Simulation summary

Compound & Case & Method & Remark & Result \\
\hline
ZrCp(NMe2)3 adsorbed on amorphous Al2O3 with 7.2 OH per nm² & coverage 0.45 per nm², reacted: ZrC11H24N3 (with H from the surface, on O) & RPBE-D3//r2SCAN+rVV10 & not checked against measurements; one small patch, and a learned potential made the glass; the surface is metastable, as it has a lower form; other products may be lower & reactive adsorption energy from the gas (negative if exothermic) -2.34 eV \\
MoF$_{6}$/anatase-TiO$_{2}$(101), clean surface & coverage 0.86 per nm², reacted: split into MoF5 (on O and Ti) and F (on Ti), 1 Mo-F bond opened & rev-vdW-DF2//r2SCAN+rVV10 & not checked against measurements; other products may be lower & reactive adsorption energy from the gas (negative if exothermic) -1.71 eV \\
InCl$_{3}$ on the bare rhodium (111) surface & coverage 1.01 per nm², reacted: split into InCl (on Rh) and 2 × Cl (on Rh), 2 In-Cl bonds opened & vdW-DF2 & the same calculation in r2SCAN+rVV10 missed its lab check; counts from the monomer, though the vapour can be largely dimers; other products may be lower & reactive adsorption energy from the gas (negative if exothermic) -2.67 eV \\
MeCHO adsorbed on amorphous SiO2 with 4.1 OH per nm² & coverage 0.69 per nm², reacted: its O on 1 Si, 1 of its C on 1 O, inserted into a surface bond, and in the surface 1 Si-O bond opened & ωB97M-V//r2SCAN+rVV10 & the same calculation in r2SCAN+rVV10 missed its lab check; one small patch, and a learned potential made the glass; the surface is metastable, as it has a lower form; other products may be lower & reactive adsorption energy from the gas (negative if exothermic) -1.57 eV \\
XeF2 adsorbed on chlorinated monoclinic HfO2(-111), with 2.3 terminal Cl and 6.9 bridging Cl per nm² & coverage 0.76 per nm², reacted: split into Xe (unbound) and 2 × F (on Hf), 2 Xe-F bonds opened & r2SCAN+rVV10 & not checked against measurements; other products may be lower & reactive adsorption energy from the gas (negative if exothermic) -3.33 eV \\
AsH3 adsorbed on W(110), with half a layer of O in threefold hollows (2×1) & coverage 0.88 per nm², reacted: split into AsH2 (on W) and H (on W), 1 As-H bond opened & RPBE & not checked against measurements; other products may be lower & reactive adsorption energy from the gas (negative if exothermic) -0.83 eV \\
SOCl2 adsorbed on bare NiAl(110) & coverage 1.08 per nm², reacted: split into SO (on Al and Ni) and 2 × Cl (on Al and Ni), 2 S-Cl bonds opened & rev-vdW-DF2 & the same calculation in r2SCAN+rVV10 missed its lab check; other products may be lower & reactive adsorption energy from the gas (negative if exothermic) -4.63 eV \\
Mo(C6H6)2 adsorbed on bare Cu2O(111) & coverage 0.81 per nm², reacted: split into MoC6H6O (with O from the surface, on O) and C6H6 (on Cu), 6 Mo-C bonds opened & RPBE-D3//r2SCAN+rVV10 & not checked against measurements; other products may be lower & reactive adsorption energy from the gas (negative if exothermic) -3.86 eV \\
adsorbed HBr on the O-terminated TiN(111) surface, where O fully occupies the next N layer and every third O carries one H & coverage 1.08 per nm², reacted: split into Br (unbound) and H (on O), 1 Br-H bond opened & r2SCAN+rVV10 & not checked against measurements; an idealized termination; other products may be lower & reactive adsorption energy from the gas (negative if exothermic) -0.73 eV \\
B2H6 adsorbed on bare bixbyite Y2O3(111) & coverage 0.52 per nm², reacted: split into BH4 (on Y) and BH2 (on O), 2 B-H bonds opened & r2SCAN+rVV10 & not checked against measurements; other products may be lower & reactive adsorption energy from the gas (negative if exothermic) -2.82 eV \\
SiH$_{2}$Cl$_{2}$/C54-TiSi$_{2}$(001) adsorption system with a bare substrate & coverage 0.64 per nm², reacted: split into SiH2 (on Si and Ti) and 2 × Cl (on Ti), 2 Si-Cl bonds opened & optB88-vdW & not checked against measurements; the thin slab distorts; the surface is metastable, as it has a lower form; other products may be lower & reactive adsorption energy from the gas (negative if exothermic) -3.20 eV \\
NF$_{3}$/Si$_{0.5}$Ge$_{0.5}$(100)-p(2×2), bare surface, buckled dimers & coverage 0.82 per nm², reacted: split into NF (on Ge and Si), F (on Si) and F (on Ge), 2 F-N bonds opened & RPBE-D3//r2SCAN+rVV10 & the same calculation in r2SCAN+rVV10 missed its lab check; one random arrangement of the alloy; other products may be lower & reactive adsorption energy from the gas (negative if exothermic) -6.79 eV \\
SiF$_{4}$ on an unpassivated rutile SnO$_{2}$(110) surface & coverage 0.78 per nm², reacted: split into SiF3 (on O and Sn) and F (on Sn), 1 Si-F bond opened & ωB97M-V//r2SCAN+rVV10 & not checked against measurements; depends on the slab's thickness; other products may be lower & reactive adsorption energy from the gas (negative if exothermic) -2.34 eV \\
Cl$_{2}$ adsorbed on a bare InP(110) slab & coverage 0.68 per nm², reacted: split into Cl (on In) and Cl (on P), 1 Cl-Cl bond opened & r2SCAN+rVV10 & this method missed its lab check; other products may be lower & reactive adsorption energy from the gas (negative if exothermic) -3.39 eV \\
SiH$_{4}$ on Pt(111) precovered with 0.25 ML O in fcc sites, (2×2) cell & coverage 0.94 per nm², reacted: split into SiH (on O and Pt) and 3 × H (on Pt), 3 Si-H bonds opened & vdW-DF2 & not checked against measurements; other products may be lower & reactive adsorption energy from the gas (negative if exothermic) -2.17 eV \\
atomic F adsorbed on diamond(100)-(2×1), with one H on each dimer atom & coverage 0.99 per nm², reacted: HF (with H from the surface, unbound) & RPBE-D3//r2SCAN+rVV10 & not checked against measurements & reactive adsorption energy from the gas (negative if exothermic) -1.90 eV; reactive adsorption energy (against half a free F2 molecule) -0.92 eV \\
Cl$_{2}$ on Ru(0001) bearing a (2×2) quarter layer of O at hcp sites & coverage 0.99 per nm², reacted: split into 2 × Cl (on Ru), 1 Cl-Cl bond opened & r2SCAN+rVV10 & not checked against measurements; other products may be lower & reactive adsorption energy from the gas (negative if exothermic) -4.58 eV \\
ClF3 adsorbed on bare Ge(100), with buckled dimers (p(2×2)) & coverage 0.78 per nm², reacted: split into Cl (on Ge) and 3 × F (on Ge), 3 Cl-F bonds opened & r2SCAN+rVV10 & this method missed its lab check & reactive adsorption energy from the gas (negative if exothermic) -11.26 eV \\
CH$_{2}$ adsorbed on H-terminated Si(111), with one H on each top Si atom & coverage 0.87 per nm², reacted: CH3 (with H from the surface, on Si) & r2SCAN+rVV10 & not checked against measurements & reactive adsorption energy from the gas (negative if exothermic) -4.78 eV \\
Si2H6 adsorbed on bare amorphous InGaZnO4 & coverage 0.86 per nm², reacted: split into SiOH3 (with O from the surface, unbound) and SiH3 (on O), 1 Si-Si bond opened & HSE06-D3//r2SCAN+rVV10 & not checked against measurements; one small patch, and a learned potential made the glass; other products may be lower & reactive adsorption energy from the gas (negative if exothermic) -2.56 eV \\
B$_{2}$H$_{6}$ precursor or reactant on an unpassivated monoclinic ZrO$_{2}$(-111) surface & coverage 0.75 per nm², reacted: 1 of its B on 1 O, 3 of its H on 1 Zr, 1 of its B on 1 Zr, rearranged, and in the adsorbate 1 B-H bond opened & ωB97M-V//r2SCAN+rVV10 & not checked against measurements; other products may be lower & reactive adsorption energy from the gas (negative if exothermic) -1.82 eV \\
HBr on GaN(0001) where each top Ga atom carries either OH (three in four) or H$_{2}$O (one in four) & coverage 0.95 per nm², reacted: split into Br (unbound) and H (on O), 1 Br-H bond opened & HSE06-D3//r2SCAN+rVV10 & not checked against measurements; the slab has an unscreened polarization field; the surface is metastable, as it has a lower form; other products may be lower & reactive adsorption energy from the gas (negative if exothermic) -1.16 eV \\
MoCl5 adsorbed on bare CoSi2(111), ending in a Si-Co-Si trilayer & coverage 0.91 per nm², reacted: split into MoCl3 (on Co and Si), Cl (on Co and Si) and Cl (on Si), 2 Mo-Cl bonds opened & vdW-DF2 & not checked against measurements; other products may be lower & reactive adsorption energy from the gas (negative if exothermic) -3.17 eV \\
EtSH adsorbed on bare NiSi(010), in the setting Pnma, whose b is the shortest axis & coverage 0.89 per nm², reacted: split into C2H5S (on Si) and H (on Si), 1 S-H bond opened & r2SCAN+rVV10 & not checked against measurements; the thin slab distorts; the surface is metastable, as it has a lower form; other products may be lower & reactive adsorption energy from the gas (negative if exothermic) -2.36 eV \\
SiI4 adsorbed on bare Mo(110) & coverage 0.89 per nm², reacted: split into Si (on Mo) and 4 × I (on Mo), 4 I-Si bonds opened & rev-vdW-DF2 & the same calculation in r2SCAN+rVV10 missed its lab check & reactive adsorption energy from the gas (negative if exothermic) -8.80 eV \\
MeCHO adsorbed on Co(0001), with a full layer of H in fcc hollows & coverage 1.19 per nm², reacted: C2H5O (with H from the surface, on Co) & rev-vdW-DF2 & not checked against measurements; other products may be lower & reactive adsorption energy from the gas (negative if exothermic) -0.75 eV \\
acetylacetone (enol) adsorbed on hydroxylated wurtzite ZnO(10-10), with 3.0 terminal OH, 3.0 bridging OH and 3.0 H2O per nm² & coverage 0.75 per nm², reacted: split into C5H7O2 (on Zn) and H (on O), 1 O-H bond opened & r2SCAN+rVV10 & not checked against measurements; other products may be lower & reactive adsorption energy from the gas (negative if exothermic) -0.86 eV \\
AlCl3/W2N(001) (clean surface, tetragonal β-Mo2N-type phase) & coverage 0.68 per nm², reacted: split into AlCl2 (on W) and Cl (on W), 1 Al-Cl bond opened & r2SCAN+rVV10 & this method missed its lab check; counts from the monomer, though the vapour can be largely dimers; the surface is metastable, as it has a lower form; other products may be lower & reactive adsorption energy from the gas (negative if exothermic) -3.99 eV \\
HCl on a distorted clean cubic TaN(100) surface & coverage 0.65 per nm², reacted: split into Cl (on Ta) and H (on Ta), 1 Cl-H bond opened & r2SCAN+rVV10 & this method missed its lab check; the thin slab distorts; the surface is metastable, as it has a lower form & reactive adsorption energy from the gas (negative if exothermic) -2.87 eV \\
HF on the bare titanium (0001) surface & coverage 0.84 per nm², reacted: split into F (on Ti) and H (on Ti), 1 F-H bond opened & vdW-DF2 & the same calculation in r2SCAN+rVV10 missed its lab check & reactive adsorption energy from the gas (negative if exothermic) -4.02 eV \\
HF on an unpassivated rutile GeO$_{2}$(110) surface & coverage 0.93 per nm², reacted: split into F (on Ge) and H (on O), 1 F-H bond opened & ωB97M-V//r2SCAN+rVV10 & not checked against measurements; depends on the slab's thickness & reactive adsorption energy from the gas (negative if exothermic) -1.92 eV \\
InMe2Cl adsorbed on bare Cu(111) & coverage 1.14 per nm², reacted: split into InCH3 (on Cu), CH3 (on Cu) and Cl (on Cu), 1 In-C and 1 In-Cl bonds opened & rev-vdW-DF2 & the same calculation in r2SCAN+rVV10 missed its lab check; counts from the monomer, though the vapour can be largely dimers & reactive adsorption energy from the gas (negative if exothermic) -1.67 eV \\